- initially clean Ge(100)-p(2×2) with buckled dimers after adsorption of 4.7 HCl molecules per nm², 1.28 nm² cell: r2SCAN+rVV10 (remark: a rebuilt layer, which a real surface needn't reach; from a provisional projection) mean ICOHP of the intact back bonds to Ge before the modification (surface Ge bonded to 1 Cl of the added atoms) -4.77 eV, mean ICOHP of the intact back bonds to Ge after the modification (surface Ge bonded to 1 Cl of the added atoms) -5.03 eV
- Pca21-phase ZrO2 doped with 6.25% La and 6.25% Al (cation-site basis) and containing 3.12% compensating O vacancies (O-site basis), stress-free, one quasi-random Zr28La2Al2O62 cell: DFT-PBEsol (remark: the polar phase is strongly distorted; linear only in small fields) mean static permittivity (at fixed strain) 35.6, static permittivity along the long axis a (at fixed strain) 23.3, static permittivity along b (at fixed strain) 32.5, static permittivity along the polar axis c (at fixed strain) 50.9
- SiH4* → SiH3* + H* on Rh(111) precovered with 4.0 Cl/nm², 1.01 nm² cell: harmonic transition-state theory on RPBE//rev-vdW-DF2 (remark: an adsorbed state may be short-lived; it may split as it lands; no saddle was found on the path; further bonds break past the saddle; the reactant is unbound in this method, so this means little) log10 of the forward rate constant in s⁻¹ (200 °C) 12.1, log10 of the forward rate constant in s⁻¹ (300 °C) 12.3, log10 of the forward rate constant in s⁻¹ (400 °C) 12.5
- MgAl2O4 spinel (Fd-3m), As on O's site: DFT-r2SCAN (remark: this charge state isn't settled) distance from the As atom to its nearest neighbour, O (charge +3) 1.95 Å, displacement of the As atom from the lattice site (charge +3) 1.09 Å